At the LDA on r²SCAN+rVV10 geometries level, a substrate-free Hf0.5Zr0.5O2 film with a thickness of 8 cation layers, cut parallel to the (011) plane of the polar Pca21 crystal (polar axis c, Hf and Zr in alternate planes, with 2 × (F⁻ added on the positive face and O replaced by F on the negative face) per 37 Å² cell, faces named by its polarization as cut) (remark: not checked against measurements) shows an E(parent bulk) − E(monoclinic P21/c bulk) of 43.3 meV per cation. At the HSE06 on r²SCAN+rVV10 geometries level, a slab model of the orthorhombic Pbcn HfO2 (001) surface (free-standing, 2 cation layers) (indexed on a 4.9 × 5.7 × 5.2 Å cell, bare) (remark: not checked against measurements) shows an E(parent bulk) − E(monoclinic P21/c bulk) of 65.5 meV per cation.